Simulation summary

* Sn4S7Se (Pm), N substituting for S (site 7 of 7), 1 in 14: MACE-MPA-0+D3(BJ) (machine-learned potential) ΔE_sub 2.71 eV
* tetragonal VTaC2 (vanadium tantalum carbide) (I4_1/amd), tungsten substituting for tantalum, 1/8 substitution: WC density of electronic states g(E) within roughly 0.4 eV on either side of the Fermi level 0.505 states/eV per atom
* HfGeO4 (I41/a), (001) surface, 7.8 Å film: PBEsol VBM depth below vacuum 7.58 eV
* orthorhombic PtAuSn8 intermetallic (C222), (100) facet, t_film = 12.9 Å: optB86b-vdW theoretical electronic band gap 0.00 eV
* ZrTi4N5 (Immm), (001) surface, 15.1 Å film: r2SCAN density of electronic states g(E) within roughly 0.2 eV on either side of the Fermi level 0.422 states/eV per atom
* cubic cesium hexaiodozirconate: PBEsol cell length a 11.54 Å; vs measured: a = 11.613 Å (K2PtCl6 type)
* orthorhombic LaYAl2O6 (lanthanum yttrium aluminum oxide) (Imm2), cadmium substituting for aluminum, 1/8 substitution: PBE cell length a 5.397 Å, lattice parameter b 7.713 Å, lattice parameter c 5.428 Å, average distance from the dopant site to its 6 nearest neighbors 2.168 Å, change in cell volume per atom 4.447 %
* trigonal AlBN2(11-20) surface (P3m1), t_film = 4.3 Å: r2SCAN conduction band minimum below the vacuum level 2.71 eV